When α-cristobalite SiO2(101) (4.9 single silanols per nm²) with adsorbed InCl3 (intact molecule, surface coverage 0.61 nm^-2) is calculated with RPBE-D3//r²SCAN+rVV10 (remark: the same calculation in r2SCAN+rVV10 missed its lab check; counts from the monomer, though the vapour can be largely dimers), the adsorption energy (negative if bound) is -1.00 eV.